Q: What does PBEsol give for MgCdS<sub>2</sub>(11-20) surface in R3m (slab thickness = 10.2 Å)?
A: The ionization potential is 6.1 eV.

Q: What does SevenNet-l3i5 (machine-learned potential) give for MgYCu<sub>4</sub> in F-43m?
A: The formation energy is -0.2 eV per atom.

Task: estimate the r²SCAN+rVV10 result for PdRh<sub>2</sub>Se<sub>4</sub> in Fd-3m.
Answer: D(E) averaged from about 0.4 eV below to about 0.4 eV above E<sub>F</sub> 0.511 states/eV per atom

Q: What does r²SCAN give for the (101) surface of Ru2IrSi3 in P4/mmm (8.4 Å film)?
A: The D(E) averaged from about 0.2 eV below to about 0.2 eV above E<sub>F</sub> is 0.394 states/eV per atom.

Task: estimate the N12 result for a neutral La interstitial in La3Te2S in P-3m1 (24-atom cell).
Answer: D(E) averaged from about 0.4 eV below to about 0.4 eV above E<sub>F</sub> 0.869 states/eV per atom

Task: estimate the PET-OMAD-S (machine-learned potential) result for V substituting for Ta (site 5 of 7) in Ta7WC4 in Pm (1 in 14).
Answer: ΔE<sub>sub</sub> 0.3 eV

Q: What does r²SCAN give for a neutral gallium antisite on the arsenic site (site 6 of 6) in Ga<sub>7</sub>PAs<sub>6</sub> in R3m (cell size N<sub>atoms</sub> = 42)?
A: The average outward displacement of the defect's nearest neighbors is -0.004 angstrom and the maximum atomic displacement in the host lattice is 0.063 angstrom.

Q: What does r²SCAN+D3(BJ) give for Zr<sub>3</sub>TaSe<sub>8</sub> in C2/m?
A: The lattice constant a is 13.97 angstrom, the b lattice parameter is 3.695 angstrom, the c lattice constant is 12.84 angstrom, the ρ<sub>calc</sub> is 6.133 g/cm3, the ⟨d<sub>NN</sub>⟩ is 2.643 angstrom and the β (conventional cell) is 117.5 °.

Q: What does SevenNet-l3i5 (machine-learned potential) give for a substitutional zinc impurity at the tin site (4-fold site) in La<sub>2</sub>Pd<sub>4</sub>Sn<sub>3</sub>Ge in C222 (1 out of 9)?
A: The ΔE<sub>sub</sub> is 0.2 eV.

Task: estimate the LDA result for Ti<sub>3</sub>Nb<sub>2</sub>W<sub>2</sub>N<sub>7</sub> in P3m1.
Answer: D(E) averaged from about 0.4 eV below to about 0.4 eV above E<sub>F</sub> 0.387 states/eV per atom

Q: What does PBEsol give for BaLa<sub>2</sub>Se<sub>3</sub>(10-10) surface in P-3m1 (slab thickness = 11.3 Å)?
A: The D(E) averaged from about 0.2 eV below to about 0.2 eV above E<sub>F</sub> is 0.645 states/eV per atom.

Task: estimate the HISS result for a (010) film of Pt5In (about 8 Å thick ({110} on the underlying cubic axes), with Au for the outermost Pt).
Answer: calculated E<sub>gap</sub> 0.0 eV

Task: estimate the PBEsol result for B1 USb.
Answer: magnetization M 1.3 μ_B/atom

Task: estimate the SevenNet-0 (machine-learned potential) result for a substitutional sulfur impurity at the oxygen site (site 2 of 4) in Cd<sub>2</sub>SnSi<sub>2</sub>O<sub>8</sub> in C2/m (1 out of 16).
Answer: ΔE<sub>sub</sub> 4.1 eV

Q: What does r²SCAN give for Zr substituting for Y in LaYOs4 in F-43m (1 in 4)?
A: The D(E) averaged from about 0.4 eV below to about 0.4 eV above E<sub>F</sub> is 0.982 states/eV per atom.

Q: What does HSE06 give for a substitutional indium impurity at the gallium site (12-fold site) in IrGa<sub>2</sub> in P-62m (1 out of 18)?
A: The D(E) averaged from about 0.4 eV below to about 0.4 eV above E<sub>F</sub> is 0.213 states/eV per atom.

Q: What does PBEsol give for a slab model of the (100) surface of TaIr<sub>2</sub>Ga (approximately 8 Å in thickness, {110}-oriented with respect to the parent tetragonal axes) (remark: doubtful)?
A: The D(E) averaged from about 0.2 eV below to about 0.2 eV above E<sub>F</sub> is 0.650 states/eV per atom.

Q: What does r²SCAN give for a neutral vacant germanium site (site 3 of 3) in La<sub>2</sub>Rh<sub>3</sub>ZnGe<sub>4</sub> in P-4m2 (30-atom cell, chemical potentials of the pure elements)?
A: The E<sub>form</sub> is 1.7 eV.

Task: estimate the r²SCAN result for a substitutional yttrium impurity at the tantalum site in 1T-TaS<sub>2</sub> in P-3m1 (1 out of 9).
Answer: D(E) averaged from about 0.4 eV below to about 0.4 eV above E<sub>F</sub> 0.435 states/eV per atom

Task: estimate the vdW-DF-C09 result for a neutral vacant zirconium site (4-fold site) in Zr<sub>5</sub>TaGe<sub>4</sub> in P4/m (cell size N<sub>atoms</sub> = 30).
Answer: D(E) averaged from about 0.4 eV below to about 0.4 eV above E<sub>F</sub> 0.581 states/eV per atom

Q: What does HSE06 give for Ca<sub>2</sub>Pt<sub>2</sub>Sn(100) surface in Immm (slab thickness = 8.9 Å)?
A: The calculated E<sub>gap</sub> is 0.0 eV.

Task: estimate the r²SCAN+D3(BJ)-ATM result for a substitutional nitrogen impurity at the oxygen site (site 2 of 3) in GeS<sub>2</sub>O<sub>8</sub> in C2/m (1 out of 24).
Answer: total magnetic moment per cell 1 μ_B and largest on-site spin moment 0.522 μ_B

Task: estimate the PBEsol result for a neutral native selenium interstitial in Mg<sub>2</sub>Cd<sub>4</sub>S<sub>3</sub>Se<sub>3</sub> in P3m1 (36-atom cell, chemical potentials of the pure elements).
Answer: E<sub>form</sub> 1.5 eV

Task: estimate the PBEsol result for a neutral S vacancy (next to 3 Ge) in SnGe6S3Te4 in Cm (28-atom cell, from the pure elements).
Answer: E<sub>form</sub> 1.7 eV

Q: What does TASK give for Te substituting for Se (site 1 of 3) in Ta5Se8 in C2/m (1 in 16)?
A: The D(E) averaged from about 0.4 eV below to about 0.4 eV above E<sub>F</sub> is 0.435 states/eV per atom.

Q: What does vdW-DF-cx give for a neutral La vacancy in La2AgSi3 in P-6m2 (24-atom cell, from the pure elements) (remark: doubtful: it includes the strain energy of another functional's geometry)?
A: The E<sub>form</sub> is 4.9 eV.

Task: estimate the PET-OMat-S (machine-learned potential) result for ZnCu<sub>2</sub>Al<sub>2</sub>Te<sub>6</sub> in P1.
Answer: formation energy -0.3 eV per atom

Q: What does PBEsol give for the (0001) surface of Rh2Pt in P-3m1 (6.6 Å film)?
A: The D(E) averaged from about 0.2 eV below to about 0.2 eV above E<sub>F</sub> is 2.027 states/eV per atom.

Q: What does PBEsol give for CoAu2Zn5 in I4/mmm?
A: The volume is 14 Å3/atom.

Task: estimate the PBEsol result for Y<sub>2</sub>Te<sub>3</sub>(001) surface in Fddd (slab thickness = 19.3 Å).
Answer: ionization potential 4.8 eV

Q: What does N12 give for Ca<sub>4</sub>S<sub>3</sub>(10-11) surface in R-3m (slab thickness = 3.4 Å)?
A: The workfunction is 2.7 eV.

Q: What does PET-OMat-S (machine-learned potential) give for a neutral vacant manganese site (site 1 of 2) in Mn<sub>3</sub>FeNi<sub>12</sub> in Cmmm (32-atom cell, chemical potentials of the pure elements)?
A: The E<sub>form</sub> is 2.2 eV.